First-principles data

According to r²SCAN ΔSCF, an In atom (neighbours O at 2.03, 2.09, 2.13, 2.19 and 2.30 Å; nearest metal Ga at 2.83 Å; 2.17 Å from the defect) at an O vacancy (charge +2; the missing O was bonded to 1 In and 2 Ga; nearest metals In at 2.2 Å, Ga at 2.7 Å, Ga at 2.8 Å, In at 3.3 Å and Ga at 3.5 Å) in In-Ga-Zn oxide (amorphous, 1:4:1 metal atomic ratio) (remark: not checked against measurements; a learned potential made the glass; without the cell's charged background, about 0.2 eV higher per unit of positive charge) has an In 3d core-level binding energy shift relative to the In average in the defect-free film of 0.40 eV.